Simulation summary

## BN (F-43m), temperature: 620, grain: 20
DFT-r2SCAN results
c-axis lattice thermal conductivity at 620 K from the Boltzmann transport equation with r2SCAN: 417.34 W m⁻¹ K⁻¹